According to DFT-r2SCAN, ZnBeTe$_{2}$ (Cm, #8) has an average volume per atom of 25.6 Å3/atom.
According to MACE-MPA-0 (machine-learned potential), Mg$_{5}$Eu (C2/m, #12) (remark: doubtful: it relaxed to a cell whose proportions differ from the given one's by over 8%; without LO-TO splitting) has a highest-frequency Γ mode without LO–TO splitting of 230 cm^-1.